DFT results

According to DD-RSH-CAM, C5H10N10O2 (P-1) (external pressure of 0.5 GPa) has a calculated smallest direct gap of 7.132 eV.